Computed values

CHCC/Mo(321) by rev-vdW-DF2 -> shortest interfacial C–Mo bond, adsorbate C to surface Mo 2.09 angstrom, r(C–C) within the adsorbate 1.37 angstrom, C–H bond length in the adsorbate 1.09 angstrom